compound, case, theory, remark, isotropic ⁵⁷Fe hyperfine coupling constant A_iso [MHz], iron-57 axial hyperfine constant (A∥ − A_iso)/2 [MHz]
gallium nitride (GaN), "iron-scandium pair (Fe_Ga–Sc_Ga), charge +1, spin 2, about C1 symmetry, nucleus: Fe with 4 N at 1.87 to 1.94 Å, part of the defect and with the most spin", DD-PBE0 on HSE06 geometries, "transition-metal guests' couplings missed their lab check; the orbital term is left out, and may be large", -13.5, 2.33